{"formula": "NaInSnF6", "sg": "P312", "xc": "r²SCAN", "total (electronic + ionic) dielectric constant": 9}
{"formula": "In2Al4P5As", "sg": "No. 156", "xc": "r²SCAN", "total (electronic + ionic) dielectric constant": 11}
{"formula": "Sr4Ca2P3At3", "sg": "No. 12", "xc": "r²SCAN", "total (electronic + ionic) dielectric constant": 11}
{"formula": "CaMg7O8", "sg": "No. 156", "xc": "r²SCAN", "total (electronic + ionic) dielectric constant": 6}